{"formula": "m-HfO₂ (-101) slab in vacuum (P21/c, 8 cation layers)", "case": "with 3 adsorbed HCl per face in a 35 Å² surface unit cell", "xc": "r2SCAN+rVV10", "remark": "not checked against measurements", "average Bader charge per surface OH group with 2 cation neighbors [e]": -0.66, "mean cation–OH bond distance for 3-fold coordinated OH at the surface [Å]": 2.23, "average Bader charge per surface OH group with 3 cation neighbors [e]": -0.70}